Calculated properties

Calculations on Li₂C₅O₅·2H₂O (C2/c) with r2SCAN+rVV10 shifted to the HSE06 gap yield a n(0) of 1.98, an electronic dielectric constant of 3.93, an optical constant n at 589 nm of 2.30, a Δn(λ → ∞) of 0.667, a birefringence at 589 nm of 1.048 and a direct absorption edge (α = 1 μm⁻¹) of 2.59 eV.

Calculations on Ba₂SrWO₆ (barium strontium tungsten oxide) (P2₁/c) with r2SCAN shifted to the HSE06 gap yield a n(0) of 2.03, an electronic dielectric constant of 4.10, an optical constant n at 589 nm of 2.08, a Δn(λ → ∞) of 0.012, a birefringence at 589 nm of 0.012 and an Abbe number (νd) of 28.

With r2SCAN shifted to the HSE06 gap, we obtain for cubic NaClO₃ a n(0) of 1.60, an electronic dielectric constant of 2.58, an optical constant n at 589 nm of 1.62, an Abbe number (νd) of 55, a direct absorption edge (α = 1 μm⁻¹) of 7.52 eV and a calculated E_onset − Eg of 0.00 eV. Experiment gives it a refractive index of 1.513 (at 656.3 nm, 298 K) and an electronic permittivity of 2.26 (square of refractive index, labelled sodium D line).

With r2SCAN+U+rVV10 shifted to the HSE06 gap, we obtain for Fr₂WI₆ (francium tungsten iodide) (Fm3̄m) a n(0) of 2.25, an electronic dielectric constant of 5.08, an optical constant n at 589 nm of 2.28, a direct absorption edge (α = 1 μm⁻¹) of 1.39 eV, a calculated E_onset − Eg of 0.31 eV and a direct absorption edge (α = 10 μm⁻¹) of 1.61 eV.

Calculations on CoFe₂V₃P₆O₂₄ (P1) with r2SCAN+U shifted to the HSE06 gap yield a n(0) of 2.00, an electronic dielectric constant of 4.01, an optical constant n at 589 nm of 2.16, a Δn(λ → ∞) of 0.035, a birefringence at 589 nm of 0.187 and a direct absorption edge (α = 1 μm⁻¹) of 1.31 eV.

Calculations on TbTmSi2O7 (C2) with r2SCAN shifted to the HSE06 gap yield a n(0) of 1.71, an electronic dielectric constant of 2.93, an optical constant n at 589 nm of 1.73, a Δn(λ → ∞) of 0.053, a birefringence at 589 nm of 0.055 and an Abbe number (νd) of 67.

Calculations on Rb₄Ac₃InO₈ (rubidium actinium indium oxide) (R3̄m) with r2SCAN shifted to the HSE06 gap yield a n(0) of 1.87, an electronic dielectric constant of 3.51, an optical constant n at 589 nm of 1.92, a Δn(λ → ∞) of 0.075, a birefringence at 589 nm of 0.088 and an Abbe number (νd) of 24.

Calculations on K₂Tl₂PbCl₆ (potassium thallium lead chloride) (C2/m) with r2SCAN shifted to the HSE06 gap + SOC yield a n(0) of 1.88, an electronic dielectric constant of 3.52, an optical constant n at 589 nm of 1.95, a Δn(λ → ∞) of 0.048, a birefringence at 589 nm of 0.070 and an Abbe number (νd) of 16.

Calculations on C₁₄H₂₄Cu₂O₁₈ (P1̄) with r2SCAN+rVV10 shifted to the HSE06 gap yield a n(0) of 1.68, an electronic dielectric constant of 2.82, an optical constant n at 589 nm of 1.71, a Δn(λ → ∞) of 0.230, a birefringence at 589 nm of 0.265 and an Abbe number (νd) of 26.

Calculations on Li₃La₂PuSe₆ (lithium lanthanum plutonium selenide) (C2/m) with r2SCAN+rVV10 shifted to the HSE06 gap yield a n(0) of 2.37, an electronic dielectric constant of 5.62, an optical constant n at 589 nm of 2.50, a Δn(λ → ∞) of 0.122, a birefringence at 589 nm of 0.154 and a direct absorption edge (α = 1 μm⁻¹) of 2.62 eV.

Calculations on NaPmIn₂I₆ (sodium promethium indium iodide) (R3) with r2SCAN+rVV10 shifted to the HSE06 gap yield a n(0) of 2.17, an electronic dielectric constant of 4.71, an optical constant n at 589 nm of 2.31, a Δn(λ → ∞) of 0.059, a birefringence at 589 nm of 0.084 and an Abbe number (νd) of 10.

Calculations on AgP₄N₇ (Pmn2₁) with r2SCAN shifted to the HSE06 gap yield a n(0) of 2.03, an electronic dielectric constant of 4.11, an optical constant n at 589 nm of 2.06, a Δn(λ → ∞) of 0.043, a birefringence at 589 nm of 0.046 and an Abbe number (νd) of 41.